First-principles data

Compound  Case  Functional  Remark  Result
pristine Pt(111)  C atom (bonded to 3 H and C; one of 2 alike) of intact adsorbed iPrOH, coverage 0.94 per nm²  r2SCAN ΔSCF on r2SCAN+rVV10 geometries  -  EB(C 1s) (EF = 0, calibrated to one experimental line) 284.07 eV
bare m-ZrO2(-111) surface  C atom (bonded to N and 2 C; one of 2 alike) of intact adsorbed benzotriazole, coverage 0.75 per nm²  HSE06 ΔSCF on r2SCAN+rVV10 geometries  its lab check passed, but had no case like this  C 1s binding energy (referenced to the vacuum level of the adsorbate-free surface, calibrated to one measured line) 291.87 eV
β-Si3N4 (10-10) facet functionalized with NH2 at 4.5/nm² and NH at 4.5/nm²  C atom (bonded to 3 H and In; C-In 2.19 Å) of intact adsorbed InMe3, coverage 0.76 per nm²  PBEsol ΔSCF on r2SCAN+rVV10 geometries  its lab check passed, but had no case like this  C 1s binding energy (referenced to the vacuum level of the adsorbate-free surface, calibrated to one measured line) 287.62 eV
pristine Ir(111)  C atom (bonded to 3 H and N) of intact adsorbed MeNH2, coverage 0.98 per nm²  RPBE ΔSCF on r2SCAN+rVV10 geometries  its lab check passed, but had no case like this  EB(C 1s) (EF = 0, calibrated to one experimental line) 285.59 eV
α-cristobalite SiO2 (101) with silanol number αOH = 4.9 nm⁻² (single silanols)  C atom (in C7H17HfN2O2; bonded to 2 H, N and C; one of 2 alike) of the adsorbed product of the step O-Hf(NEtMe)3* + HCOOH → O-Hf(NEtMe)2(O2CH)* + HNEtMe (earlier: Hf(NEtMe)4 binds at O-H and loses NEtMe as HNEtMe), coverage 0.61 per nm²  r2SCAN ΔSCF on r2SCAN+rVV10 geometries  its lab check passed, but had no case like this; the product may have lower forms  C 1s binding energy (referenced to the vacuum level of the adsorbate-free surface, calibrated to one measured line) 290.85 eV
InGaZnO4 (amorphous, 6.9 surface OH per nm²)  C atom (in C7H11NZr; bonded to H, 2 C and Zr; one of 5 alike) of the adsorbed product of the step O-H* + O-Zr(C5H5)(NMe2)2* → (O)2Zr(C5H5)(NMe2)* + HNMe2 (earlier: ZrCp(NMe2)3 binds at O-H and loses NMe2 as HNMe2), coverage 0.86 per nm²  r2SCAN ΔSCF on r2SCAN+rVV10 geometries  its lab check passed, but had no case like this; one small patch, and a learned potential made the glass; the surface is metastable, as it has a lower form; the product may have lower forms  C 1s binding energy (referenced to the vacuum level of the adsorbate-free surface, calibrated to one measured line) 289.93 eV
1 ML H(fcc)/Ru(0001)  C atom (in C8H22N2Si; bonded to N and 3 C; C-N 1.48 Å, C-C 1.53 Å) of reacted SiH2(NHtBu)2 (turned into C8H23N2Si (with H from the slab, on Ru)), coverage 0.63 per nm²  r2SCAN ΔSCF on r2SCAN+rVV10 geometries  its lab check passed, but had no case like this; other products may be lower; the hole is probably overscreened in this small cell; a charge-transfer final state, so the main line may lie higher  EB(C 1s) (EF = 0, calibrated to one experimental line) 286.62 eV
bare, unpassivated (100) TiN  C atom (bonded to 3 H and Al) of intact adsorbed AlMeCl2, coverage 0.86 per nm²  RPBE ΔSCF on r2SCAN+rVV10 geometries  its lab check passed, but had no case like this  EB(C 1s) (EF = 0, calibrated to one experimental line) 284.53 eV
bare Co(0001)  C atom (in CH3; bonded to 3 H, and to 3 Co of the surface) of the adsorbed product of the step OMe* → O* + CH3* (earlier: OMe is adsorbed alone), coverage 1.19 per nm²  PBEsol ΔSCF on r2SCAN+rVV10 geometries  the product may have lower forms  EB(C 1s) (EF = 0, calibrated to one experimental line) 283.75 eV
pristine W(110)  C atom (bonded to H and 2 C, and to 2 W of the surface; C-C 1.44 to 1.46 Å, C-surface W 2.54 to 2.62 Å) of intact adsorbed benzotriazole, coverage 0.88 per nm²  r2SCAN ΔSCF on r2SCAN+rVV10 geometries  its lab check passed, but had no case like this  EB(C 1s) (EF = 0, calibrated to one experimental line) 284.58 eV
hydroxylated (001) surface of anatase TiO2 with 4.7 terminal OH groups per nm²  C atom (in C7H20NSi, which has no bond to the surface; bonded to 3 H and Si; C-Si 1.85 Å; one of 2 alike) of reacted SiMe3(NEt2) (turned into C7H20NSi (with H from the slab, with no bond to the surface)), coverage 0.78 per nm²  r2SCAN ΔSCF on r2SCAN+rVV10 geometries  its lab check passed, but had no case like this; the real surface's full reconstruction is left out; other products may be lower  C 1s binding energy (referenced to the vacuum level of the adsorbate-free surface, calibrated to one measured line) 290.21 eV
bare Ge(100), with buckled dimers (p(2×2))  C atom (in C2H5; bonded to 2 H and C, and to Ge of the surface) of reacted GaEt3 (split into C4H10Ga (on Ge) and C2H5 (on Ge)), coverage 0.78 per nm²  r2SCAN ΔSCF on r2SCAN+rVV10 geometries  its lab check passed, but had no case like this; other products may be lower  C 1s binding energy (referenced to the vacuum level of the adsorbate-free surface, calibrated to one measured line) 288.74 eV
pristine Cu(100)  C atom (bonded to 3 F and C; one of 2 alike) of intact adsorbed hexafluoroacetylacetone (enol), coverage 0.99 per nm²  RPBE ΔSCF on r2SCAN+rVV10 geometries  its lab check passed, but had no case like this  EB(C 1s) (EF = 0, calibrated to one experimental line) 291.17 eV
0.5 ML O(3-fold hollow)/Mo(110)-(2×1)  C atom (in C13H17HfO; bonded to 3 H and C; 4.8 Å above the adsorbate-free surface's top heavy atom) of reacted Hf(MeCp)2Me(OMe) (split into C13H17HfO (on Mo and O) and CH3 (on Mo)), coverage 0.55 per nm²  PBEsol ΔSCF on r2SCAN+rVV10 geometries  its lab check passed, but had no case like this; other products may be lower; the hole is probably overscreened in this small cell; a charge-transfer final state, so the main line may lie higher  EB(C 1s) (EF = 0, calibrated to one experimental line) 285.87 eV
HfO2(-111) (monoclinic, hydroxylated, 2.3 terminal OH nm⁻² + 2.3 bridging OH nm⁻²)  C atom (in C6H14O2Ti; bonded to H, O and 2 C; C-O 1.45 Å, C-C 1.52 Å) of the adsorbed product of the step O-H* + O-Ti(OiPr)3* → (O)2Ti(OiPr)2* + iPrOH (earlier: Ti(OiPr)4 binds at O-H and loses OiPr as iPrOH), coverage 0.76 per nm²  PBEsol ΔSCF on r2SCAN+rVV10 geometries  its lab check passed, but had no case like this; the product may have lower forms  C 1s binding energy (referenced to the vacuum level of the adsorbate-free surface, calibrated to one measured line) 290.85 eV
hydroxylated (0001) surface of α-Al2O3 with a bridging OH density of 15.3 nm⁻²  C atom (in a molecule with no bond to the surface; bonded to 2 H, N and C; one of 8 alike) of intact adsorbed Hf(NEt2)4, coverage 0.73 per nm²  PBEsol ΔSCF on r2SCAN+rVV10 geometries  its lab check passed, but had no case like this  C 1s binding energy (referenced to the vacuum level of the adsorbate-free surface, calibrated to one measured line) 289.91 eV
clean diamond(100)-(2×1) surface with symmetric dimers  surface C atom (bonded to 3 C, and to C of the adsorbate; level with the adsorbate-free surface's top heavy atom) beside reacted acetic acid (split into C2H3O2 (on C) and H (on C)), coverage 0.99 per nm²  HSE06 ΔSCF on r2SCAN+rVV10 geometries  other products may be lower  C 1s binding energy (referenced to the vacuum level of the adsorbate-free surface, calibrated to one measured line) 290.47 eV; C 1s binding energy shift relative to the substrate peak -0.53 eV
pristine Ti(0001)  C atom (in C4H10NSi; bonded to 2 H and Si, and to 3 Ti of the surface) of reacted SiMe2(NMe2)2 (split into C4H10NSi (on Ti), 2 × H (on Ti) and C2H6N (on Ti)), coverage 0.84 per nm²  r2SCAN ΔSCF on r2SCAN+rVV10 geometries  its lab check passed, but had no case like this; other products may be lower  EB(C 1s) (EF = 0, calibrated to one experimental line) 283.69 eV
bare, unpassivated (111) Cu2O  C atom (bonded to 3 H and N; one of 6 alike) of intact adsorbed HfCp(NMe2)3, coverage 0.81 per nm²  HSE06 ΔSCF on r2SCAN+rVV10 geometries  its lab check passed, but had no case like this; another termination may be more stable; the surface is metastable, as it has a lower form; partly dissociated, with a bond stretched by over 18%  C 1s binding energy (referenced to the vacuum level of the adsorbate-free surface, calibrated to one measured line) 290.27 eV
clean wurtzite ZnO(10-10)  C atom (in C2H6N; bonded to 3 H and N; one of 2 alike) of the adsorbed product of the step SiH(NMe2)3 → SiH(NMe2)2* + NMe2*, coverage 0.75 per nm²  PBEsol ΔSCF on r2SCAN+rVV10 geometries  its lab check passed, but had no case like this; the product may have lower forms  C 1s binding energy (referenced to the vacuum level of the adsorbate-free surface, calibrated to one measured line) 290.13 eV
bare Si(111), with adatoms and rest atoms (2×2)  C atom (in C5H7O2; bonded to H and 2 C) of reacted acetylacetone (enol) (split into C5H7O2 (on Si) and H (on Si)), coverage 0.65 per nm²  r2SCAN ΔSCF on r2SCAN+rVV10 geometries  the real surface's full reconstruction is left out; other products may be lower; less sure, as electrons probably drifted into a level that the hole pulls down  C 1s binding energy (referenced to the vacuum level of the adsorbate-free surface, calibrated to one measured line) 289.73 eV
clean Si-Co-Si trilayer-terminated CoSi2(111)  C atom (bonded to 3 H and C) of intact adsorbed HNEtMe, coverage 0.91 per nm²  PBEsol ΔSCF on r2SCAN+rVV10 geometries  its lab check passed, but had no case like this; the hole is probably overscreened in this small cell  EB(C 1s) (EF = 0, calibrated to one experimental line) 285.68 eV
bare θ-TaN(0001), ending in Ta  C atom (in CH2O; bonded to H and O, and to 3 Ta of the surface) of reacted HCOOH (split into CH2O (on Ta) and O (on Ta)), coverage 1.12 per nm²  RPBE ΔSCF on r2SCAN+rVV10 geometries  its lab check passed, but had no case like this; the surface is metastable, as it has a lower form; other products may be lower  EB(C 1s) (EF = 0, calibrated to one experimental line) 284.49 eV
monoclinic HfO2(001) sandwiched between Ti3AlC(001) electrodes  added C atom (bonded to 2 Al at 2.04 to 2.05 Å, 3 Ti at 2.16 to 2.33 Å and 1 Hf at 2.60 Å; 0.5 Å outside the electrode's outer plane) at interstitial C (0.5 Å outside the electrode's outer plane) in a stack  LAK ΔSCF on r2SCAN geometries  atoms' shifts narrowly missed their lab check; one small model of the interface; the stack's own moments are left out  C 1s core-electron binding energy (CEBE) from the Fermi level, with one-line calibration to experiment 282.52 eV; C 1s XPS chemical shift from the mean line of the electrode interior in the defect-free stack 0.52 eV